Simulation summary

r2SCAN predicts that the (10-10) surface plane of hexagonal La2Rh3Zn intermetallic in P63/mmc, no. 194 (9.6 Å film) has a specific surface energy of 1.30 J m-2.
r2SCAN+SOC gives the (110) surface plane of cubic PdCuZnAl intermetallic in F-43m, no. 216 (10.6 Å film) a specific surface energy of 1.36 J m-2.
PBEsol gives the (100) surface plane of orthorhombic Ta2NbWRu2 intermetallic in Cmmm, no. 65 (6.7 Å film) a specific surface energy of 2.82 J m-2.
rev-vdW-DF2 predicts that the (100) surface of Ti2Nb5Mo in I4/mmm (11.4 Å film) (remark: doubtful: it includes the strain energy of another functional's geometry) has a specific surface energy of 2.32 J m-2.
r2SCAN+SOC gives the (11-20) surface plane of rhombohedral lanthanum rhodium selenide La2RhSe in R-3m, no. 166 (4.1 Å film) (remark: doubtful: it includes the strain energy of another functional's geometry) a specific surface energy of 0.84 J m-2.
r2SCAN+D3(BJ)-ATM predicts that the (100) surface plane of orthorhombic ScAgGa intermetallic in Immm, no. 71 (6.7 Å film) has a specific surface energy of 1.63 J m-2.
PBEsol predicts that the (010) surface of Sr3Pd2Sn3 in C2/m (4.7 Å film) has a specific surface energy of 0.95 J m-2.
r2SCAN gives the (11-20) surface plane of trigonal CsSnSbBr6 in P312, no. 149 (7.4 Å film) a specific surface energy of 0.07 J m-2.
LDA gives the (11-20) surface plane of rhombohedral AlB3As4 in R3m, no. 160 (8.7 Å film) (remark: doubtful: it includes the strain energy of another functional's geometry) a specific surface energy of 1.06 J m-2.
r2SCAN+D3(BJ) gives the (100) surface of H2V2O5 in C2/m (6.0 Å film) a specific surface energy of 0.65 J m-2.
r2SCAN gives the (100) surface plane of monoclinic Ta3W2Mo intermetallic in P2/m, no. 10 (8.4 Å film) a specific surface energy of 3.43 J m-2.
MACE-MPA-0 (machine-learned potential) predicts that the (100) surface plane of tetragonal actinium oxybromide (AcOBr) in P4/nmm, no. 129 (6.4 Å film) has a specific surface energy of 0.65 J m-2.
MS2 gives the (11-20) surface plane of rhombohedral lead tin telluride PbSnTe2 in R3m, no. 160 (8.8 Å film) (remark: doubtful: it includes the strain energy of another functional's geometry) a specific surface energy of 0.31 J m-2.
vdW-DF2 predicts that the (001) surface plane of monoclinic tin selenide Sn3Se4 in C2/m, no. 12 (6.2 Å film) (remark: doubtful: it includes the strain energy of another functional's geometry) has a specific surface energy of 0.43 J m-2.
rev-vdW-DF2 gives the (110) surface of Ir2Ni in Immm (13.0 Å film) (remark: doubtful: it includes the strain energy of another functional's geometry) a specific surface energy of 2.49 J m-2.
SCAN+rVV10 gives the (001) surface of SrSnF6 in Fm-3m (17.5 Å film) (remark: doubtful: it includes the strain energy of another functional's geometry) a specific surface energy of 0.35 J m-2.